Computed values

Task: estimate the r2SCAN meta-GGA result for an added H atom at a regular Ge-Ge bond near the GeO2/Ge(001) interface (located in Ge, interface 1 at a distance of 1.1 Å) (remark: one site in one model; the passivant doesn't stay bonded at the defect; not checked against measurements).
Answer: binding energy Eb with respect to a free H atom (EF at the Ge VBM, Eb > 0 if bound) 2.28 eV

Q: What does HISS give for V_O with added H near the a-SiO2/a-InGaZnO4 interface (z = 5.6 Å into amorphous SiO2, with z = 0 at interface 2) (remark: one site in one model; the passivant doesn't stay bonded at the defect; its depth differs with its charge; not checked against measurements)?
A: The Eb(H) at constant q = +2 (vs. free H atom, Eb > 0 means bound) is 1.48 eV.

Q: What does HSE06 hybrid DFT give for N_O-H complex near the a-Al2O3/a-In3GaZn2O8 interface (z = 2.4 Å into amorphous In3GaZn2O8, with z = 0 at interface 1) (remark: one site in one model; not checked against measurements)?
A: The Eb(H) at constant q = 0 (vs. free H atom, Eb > 0 means bound) is 4.77 eV and the dissociation energy for release of a free H atom, EF = E_CBM of a-In3GaZn2O8 is 4.65 eV.

Task: estimate the HSE06 hybrid DFT result for an N dangling bond (backed by two Si) with added H near the interface of Si3N4 on the polar faces of Al0.25Ga0.75N (3.3 Å into the amorphous Si3N4 from interface 1, the metal face, (0001), of Al0.25Ga0.75N against Si3N4) (remark: one site in one model; a lower structure may be missing; not checked against measurements).
Answer: Eb(H) at constant q = 0 (vs. free H atom, Eb > 0 means bound) 4.79 eV and H BE w.r.t. isolated atom (Fermi level at Al0.25Ga0.75N VB maximum, positive = bound) 4.50 eV